I-42d AgInS2(110) on I-42d CdSnP2(110) by r2SCAN+rVV10 with dielectric-dependent hybrid r2SCAN band edges (remark: not checked against measurements) → VBM of AgInS$_2$ relative to CdSnP$_2$ -0.60 eV, CBM of AgInS$_2$ relative to CdSnP$_2$ -0.13 eV
6H-SiC(0001) contacted by Hf$_2$Pd by r2SCAN with HSE06 band edges (remark: this method failed its lab check) → electron Schottky barrier 0.63 eV, hole Schottky barrier 2.28 eV
orthorhombic Gd$_3$GaO$_6$(110)/monoclinic strontium metasilicate (11$\bar{1}$) junction by r2SCAN+rVV10 → W$_{sep}$ 0.94 J m⁻², shortest nearest-neighbour distance across the interface 2.28 Å, interface dipole barrier -0.20 eV
amorphous zirconia/Nb$_3$Zr interface by DFT-r2SCAN (remark: a learned potential made the glass) → electrode work function (WF) after interface cleavage 3.655 eV, unrelaxed W$_{ad}$ 3.562 J m⁻²
B1 neodymium antimonide (100)/hexagonal zinc(0001) junction by r2SCAN+rVV10 → W$_{sep}$ 0.95 J m⁻², shortest nearest-neighbour distance across the interface 2.68 Å, contact potential difference (CPD) -0.24 eV
Cmcm ZrSi(001) on Fd-3m Lu2Sn2O7(110) by r2SCAN+rVV10 with HSE06 band edges (remark: this method failed a lab check: a barrier's change between two metals on one substrate) → electron Schottky barrier 0.24 eV, hole Schottky barrier 4.22 eV
orthorhombic silver sulfate (111) on a B1 magnesium oxide (100) substrate by r2SCAN+rVV10 with HSE06 band edges → VBM of Ag$_2$SO$_4$ relative to MgO -0.08 eV, CBM of Ag$_2$SO$_4$ relative to MgO -3.61 eV
Pt$_3$Sn(111)/Ti-terminated Ti$_2$AlN(0001) interface by r2SCAN+rVV10 (remark: this method failed its lab check) → W$_{sep}$ 5.03 J m⁻², contact angle 0 deg
zinc sulfide (110) contacted by titanium aluminide by r2SCAN with HSE06 band edges (remark: this method failed a lab check: a barrier's change between two contacts on one III–V crystal; this method failed a lab check: a barrier's change between two nitrides or other such compounds on Si or Ge) → electron Schottky barrier 0.72 eV, hole Schottky barrier 2.63 eV
iron(110)/zirconium silicate (100) interface by r2SCAN+rVV10 → interface spacing 1.77 Å
AlGaSb$_2$(001) contacted by copper dialuminide by DFT-r2SCAN → interface energy 0.85 J m⁻²
tin diselenide monolayer/cobalt disilicide (111) by r2SCAN+rVV10 → work per unit area to rigidly separate the interface 1.079 J m⁻², interface distance d 2.278 Å, contact work function 5.258 eV, sheet-induced vacuum level shift -0.260 eV
zinc oxide (000$\bar{1}$) contacted by bismuth by DFT-r2SCAN → interface energy 1.02 J m⁻²
Ni3Si on Si(110), with segregated Se by DFT-r2SCAN → interface energy 0.59 J m⁻²
SiGe(001) contacted by vanadium disilicide by DFT-r2SCAN → interface energy 1.67 J m⁻²
Ag3Sr on amorphous ZrO2 by DFT-r2SCAN (remark: a learned potential made the glass; this method failed a lab check: effective work function on HfO₂) → effective work function (EWF) 3.537 eV
Ta2Se on 3C-SiC(001) by r2SCAN with HSE06 band edges (remark: this method failed its lab check) → electron Schottky barrier -0.28 eV, hole Schottky barrier 2.50 eV
tetragonal tin(110)/tetragonal copper dialuminide (110) junction by r2SCAN+rVV10 → W$_{sep}$ 1.67 J m⁻², shortest nearest-neighbour distance across the interface 2.61 Å, contact potential difference (CPD) 0.06 eV
ZnSTe (25% Te)/germanium heterojunction, (110) orientation, at the in-plane lattice constant of Ge by HSE06+SOC (remark: this method failed a lab check: barrier for electrons) → CBM of Ge relative to ZnS$_{0.75}$Te$_{0.25}$ -0.031 eV
amorphous AlO$_{1.09}$N$_{0.27}$/InGaAs$_2$ gate stack by dielectric-dependent PBE0 (remark: a learned potential made the glass; this method failed its lab check) → theoretical E$_g$ of the dielectric 5.923 eV
orthorhombic Pd$_3$B(001)/cubic titanium nitride (100) junction by r2SCAN+rVV10 → W$_{sep}$ 2.11 J m⁻², shortest nearest-neighbour distance across the interface 1.45 Å, contact potential difference (CPD) 2.16 eV
SiGe(110) contacted by NbRh$_3$ by r2SCAN with HSE06 band edges (remark: this method failed its lab check) → electron Schottky barrier 0.92 eV, hole Schottky barrier 0.11 eV
aluminum antimonide (110) contacted by hafnium diboride by r2SCAN with HSE06 band edges (remark: this method failed a lab check: a barrier's change between two contacts on one III–V crystal; this method failed a lab check: a barrier's change between two nitrides or other such compounds on Si or Ge) → electron Schottky barrier 0.77 eV, hole Schottky barrier 0.81 eV
FeB-type zirconium monogermanide (010)/monoclinic tantalum pentoxide (100) by r2SCAN+rVV10 with HSE06 band edges (remark: this method failed a lab check: a barrier's change between two metals on one substrate) → electron Schottky barrier 0.35 eV, hole Schottky barrier 4.33 eV
InGaAs (18.75% In)/InAlAs (31.25% In) heterojunction, (110) orientation, at the in-plane lattice constant of AlAs by HSE06+SOC → CBM of In$_{0.3125}$Al$_{0.6875}$As relative to In$_{0.1875}$Ga$_{0.8125}$As 0.256 eV, VBM of In$_{0.1875}$Ga$_{0.8125}$As relative to In$_{0.3125}$Al$_{0.6875}$As 0.297 eV, theoretical energy gap of In$_{0.1875}$Ga$_{0.8125}$As 1.048 eV, theoretical energy gap of In$_{0.3125}$Al$_{0.6875}$As 1.601 eV
hexagonal molybdenum ditelluride (0001) on a tin selenide (010) [Cmcm] substrate by r2SCAN+rVV10 with HSE06 band edges → VBM of MoTe$_2$ relative to SnSe -0.64 eV, CBM of MoTe$_2$ relative to SnSe 0.08 eV
BaHf0.5Ti0.5O3/PbZr0.25Hf0.75O3 on BaHf0.5Ti0.5O3(001) by a dielectric-dependent hybrid+SOC → VBM of BaHf$_{0.5}$Ti$_{0.5}$O$_3$ relative to PbZr$_{0.25}$Hf$_{0.75}$O$_3$ -0.820 eV, theoretical energy gap of BaHf$_{0.5}$Ti$_{0.5}$O$_3$ 4.217 eV, theoretical energy gap of PbZr$_{0.25}$Hf$_{0.75}$O$_3$ 3.567 eV
titanium disilicide (010) [Fddd]/tetragonal diiron boride (211) junction by r2SCAN+rVV10 → W$_{sep}$ 3.45 J m⁻², shortest nearest-neighbour distance across the interface 2.06 Å, contact potential difference (CPD) -0.20 eV
gallium selenide monolayer/Pt$_3$Sn(111) by r2SCAN+rVV10 → work per unit area to rigidly separate the interface 0.670 J m⁻², interface distance d 2.673 Å, contact work function 5.246 eV, sheet-induced vacuum level shift -0.984 eV
TiN(001)/InP(001) interface with O substituted for P, sheet concentration of 1.43×10¹⁴ atoms/cm² by DFT-HSE06 (remark: a nearly equal site gives another shift; the Fermi level reaches a band edge; a coarse k-mesh; this method puts another site lower; a lone dopant may differ; an idealized interface; the same calculation in r2SCAN failed its lab check on Si and Ge) → n-type SBH modulation by the interfacial dopant, relative to the undoped contact -0.01 eV
NbS on 4H-SiC(0001) by r2SCAN with HSE06 band edges (remark: this method failed its lab check) → electron Schottky barrier -0.48 eV, hole Schottky barrier 3.62 eV
InAlAs (62.5% In)/In$_{0.625}$Ga$_{0.375}$As$_{0.625}$P$_{0.375}$ heterojunction, (001) orientation, at the in-plane lattice constant of InP by HSE06+SOC → CBM of In$_{0.625}$Ga$_{0.375}$As$_{0.625}$P$_{0.375}$ relative to In$_{0.625}$Al$_{0.375}$As -0.231 eV, VBM of In$_{0.625}$Al$_{0.375}$As relative to In$_{0.625}$Ga$_{0.375}$As$_{0.625}$P$_{0.375}$ -0.047 eV, theoretical energy gap of In$_{0.625}$Al$_{0.375}$As 1.149 eV, theoretical energy gap of In$_{0.625}$Ga$_{0.375}$As$_{0.625}$P$_{0.375}$ 0.871 eV